{"formula": "Sc2TiPt3", "sg": "Immm", "xc": "PBEsol", "mass per unit volume [g/cm^3]": 11.64, "E_hull (compound itself excluded from the hull) [meV atom⁻¹]": 3, "total DOS at the Fermi energy [per eV per atom]": 0.47}
{"formula": "InSiSe3", "sg": "P-31m", "xc": "r²SCAN", "mass per unit volume [g/cm^3]": 4.81, "E_hull (compound itself excluded from the hull) [meV atom⁻¹]": -31, "E_coh [eV atom⁻¹]": 3.55}